Calculated properties

Within BEEF-vdW, SSc4W3 (space group Cmmm, no. 65) is found to have a calculated electronic band gap of 0.00 eV.

Within vdW-DF-cx, Pt2Se3 (space group R-3m, no. 166) is found to have a calculated electronic band gap of 0.00 eV.